First-principles data

Q: What does r2SCAN meta-GGA give for monoclinic Cl1 Li1 Mn1 O1 (No. 12)?
A: The net magnetic moment μ is 0.00 μB per atom.

Q: What does r²SCAN0 give for Rb2LiAlF6 (Fm-3m)?
A: The net magnetic moment μ is 0.00 μB per atom.

Q: What does r2SCAN meta-GGA give for monoclinic I3 Mg1 Na1 (No. 15)?
A: The net magnetic moment μ is 0.00 μB per atom.

Q: What does r2SCAN meta-GGA give for rhombohedral Cl12 Sc7 (No. 146)?
A: The net magnetic moment μ is 0.00 μB per atom.

Q: What does r2SCAN meta-GGA give for CsCl-type ZrN (remark: the magnetic order is undecided)?
A: The net magnetic moment μ is 0.00 μB per atom.

Q: What does r2SCAN meta-GGA give for monoclinic Ag1 Hf2 O6 Sc1 (No. 10)?
A: The net magnetic moment μ is 0.00 μB per atom.

Task: estimate the r2SCAN meta-GGA result for tetragonal Ca1 Sb1 Te1 (No. 129).
Answer: net magnetic moment μ 0.00 μB per atom

Task: estimate the r2SCAN meta-GGA result for K2LiIrO6 (Fm-3m).
Answer: net magnetic moment μ 0.00 μB per atom

Q: What does r2SCAN meta-GGA give for triclinic K1 Nb1 O4 Sr1 (No. 2)?
A: The net magnetic moment μ is 0.00 μB per atom.

Q: What does r2SCAN meta-GGA give for monoclinic Ag1 Ca1 O2 (No. 12)?
A: The net magnetic moment μ is 0.00 μB per atom.

Task: estimate the r2SCAN meta-GGA result for hexagonal Be4 Fe1 Nb1 (No. 187).
Answer: net magnetic moment μ 0.00 μB per atom

Q: What does GGA-PBE give for LuPtAl (Pnma)?
A: The net magnetic moment μ is 0.00 μB per atom.

Task: estimate the r2SCAN meta-GGA result for tetragonal Si2 U3 (No. 127).
Answer: net magnetic moment μ 0.00 μB per atom

Task: estimate the r2SCAN meta-GGA result for Cs3K2Au5 (R-3m).
Answer: net magnetic moment μ 0.00 μB per atom

Q: What does r²SCAN+rVV10 give for FeTeI (Pmn21)?
A: The net magnetic moment μ is 0.00 μB per atom.

Task: estimate the r2SCAN meta-GGA result for hexagonal Ca3 Ni2 Y2 (No. 187).
Answer: net magnetic moment μ 0.01 μB per atom

Q: What does GGA-PBE give for beta-CsCl?
A: The net magnetic moment μ is 0.00 μB per atom.

Q: What does r²SCAN+rVV10 give for hexagonal Be4 F6 O1 (No. 183)?
A: The net magnetic moment μ is 0.00 μB per atom.

Task: estimate the HSE06+D3 result for AgInSnSe4 (I-4).
Answer: net magnetic moment μ 0.00 μB per atom

Task: estimate the r2SCAN meta-GGA result for MgBe5SiC4 (R3m).
Answer: net magnetic moment μ 0.00 μB per atom

Q: What does r²SCAN+D4 give for triclinic As4 F12 O4 (No. 2)?
A: The net magnetic moment μ is 0.00 μB per atom.

Q: What does r²SCANh give for Mg3Cd2S5 (C2)?
A: The net magnetic moment μ is 0.00 μB per atom.

Q: What does r²SCAN+U give for rhombohedral Co2 Fe2 La1 O12 Sr3 (No. 146)?
A: The net magnetic moment μ is 0.55 μB per atom.

Task: estimate the r2SCAN meta-GGA result for rhombohedral Be17 Mn2 (No. 166).
Answer: net magnetic moment μ 0.28 μB per atom